First-principles data

[r2SCAN+rVV10] film of BaNb4O6 (001) on Co2AlSi2 (01-11): work of separation = 1.27 J/m², shortest distance across = 2.12 Å, contact potential = -1.87 eV